[GGA-PBEsol] 2H-WSe2, Se-site Cl complexed with W-site Ta, 2H structure with measured lattice constants, Cs-symmetric defect in charge state 0: average distance between the defect Cl atom and 2 neighboring W atoms = 2.448 Å